DFT (PBEsol) predicts that TcY₂H₆ in #225 has an atomic volume of 9.7 Å3/atom.